hybrid DFT (HSE06) predicts that H interstitial in low-density amorphous InGaZnO₄ (5.24 g/cm³) (averaged over sites) (remark: a learned potential made the glass; probably too shallow; leaves out levels buried in the valence band, so may be too shallow) has a filled Kohn-Sham level of H relative to the conduction band minimum (charge -1) of -2.08 eV.
hybrid DFT (HSE06) predicts that H_i in a-In-Zn-O (In:Zn = 5:1) (3-In environment, 3-site mean) (remark: a learned potential made the glass; probably too shallow; leaves out levels buried in the valence band) has a filled Kohn-Sham level of H relative to the conduction band minimum (charge -1) of -1.54 eV.